First-principles data

We ran GW (G0W0@PBE) on GaAlN2 (space group P3m1) and found that its calculated smallest direct gap is 3.890 eV.